DFT results

| formula | space group | functional | result |
|---|---|---|---|
| CuHfGeAs | P4/nmm, tetragonal | r2SCAN meta-GGA | resistivity × MFP, worst axis 97.4 ×10⁻¹⁶ Ω m² |
| Ni3Rh2Pt3 | Immm | r2SCAN meta-GGA | avg. Bader charge (Ni) 0.40 e; avg. Bader charge (Rh) 0.03 e; avg. Bader charge (Pt) -0.42 e |